C₄Ge₃Si₇ (Imm2), under biaxial strain of -3% in the (001) plane by PBEsol → lattice constant a 3.191 Å, lattice constant b 23.25 Å, lattice constant c 5.106 Å, density 4.056 g/cm³, mean distance to the nearest neighbour 1.993 Å, shortest distance from Ge to its first shell of neighbours 2.288 Å